Simulation summary

In2Ga5As2Sb5 (No. 8) / DFT-PBEsol / formation enthalpy: -0.1 eV/atom
CuFePCl (No. 25) / DFT-PBE (remark: doubtful: it includes the strain energy of another functional's geometry) / formation enthalpy: -0.1 eV/atom
Ge3Si3N8 (R3) / DFT-r2SCAN (remark: doubtful: it includes the strain energy of another functional's geometry) / formation enthalpy: -0.7 eV/atom
Ru6GeSi (R-3m) / WC (remark: doubtful: it includes the strain energy of another functional's geometry) / formation enthalpy: 0.1 eV/atom